Computed values

HSE06 on r2SCAN+rVV10 geometries run on isolated slab with 6 metal-atom layers built from bulk P42/nmc Hf0.5Zr0.5O2 in the (001) orientation, indexed with a = 3.6 Å, b = 3.6 Å, c = 5.2 Å, alternating Hf/Zr planes, -1.5% in-plane biaxial strain, unpassivated (remark: not checked against measurements; it may have no barrier to the lower form; only metastable) finished: surface energy (mean of both faces, relative to the equally strained crystal) = 1.27 J m⁻², formation energy from unstrained monoclinic (P21/c) bulk = 477.6 meV per cation, absolute difference in E_vac between the top and bottom surfaces = 0.00 eV